Computed values

Q: What does r²SCAN+rVV10 give for Cu(111) with 25% of its top-layer atoms replaced by Bi (remark: the added element's arrangement is assumed)?
A: The work function Φ is 4.06 eV.